Simulation summary

compound  symmetry  system  method  remark  result  experiment
Cd2Mg2Se2TeS  P1  -  PBEsol  -  E_form -0.84 eV per atom  -
LiNbO3-type TiZnO3  -  -  mTASK  -  calculated band-gap energy 3.90 eV  TiZnO3 (R-3): band gap = 3.1 eV
ZrYF6  Fm-3m  -  r2SCAN  -  E_form -3.93 eV per atom  -
Co2Nb  Immm  -  PBEsol  without LO-TO splitting  highest optical phonon frequency at Γ 237 cm-1  -
Cs4Au2PSb  Amm2  -  r2SCAN+D3(BJ)-ATM  doubtful: it includes the strain energy of another functional's geometry  E_form -0.61 eV per atom  -
ZnMnO3  R-3  -  HSE06  -  E_form -1.62 eV per atom  -
Cu2Mg2Ca3As4  P-3m1  -  HISS  -  effective mass of electrons 0.40 m0  -
CsBrF2  Pnnm  at 6 GPa  DD-r2SCANH  -  calculated lowest direct bandgap 7.126 eV  -
Co3Si  P63/mmc  -  PBEsol  -  density of states within about 0.2 eV of the Fermi energy 1.110 states/eV per atom  -
Au4Mn  I4/m  on the lattice of TiAu4  r2SCAN  -  average nearest-neighbor distance 2.843 angstrom; mean distance between the manganese site and the 12 closest atoms 2.874 angstrom  -
AlGaScN3  Imm2  -1% biaxial strain in the (001) plane  MACE-MPA-0 (machine-learned potential)  -  strain energy per atom 2.979 meV per atom; direction-averaged in-plane stress σip (positive for tension) -4.844 GPa  -
Zn2NbHf  Fm-3m  -  r2SCAN  -  density of states within about 0.2 eV of the Fermi energy 0.950 states/eV per atom; Fermi-surface average of vF 2.633 10⁵ m/s; ħω_p (directional average) 3.794 eV; orientationally averaged ρλ figure of merit 11.00 10⁻¹⁶ Ω m²  -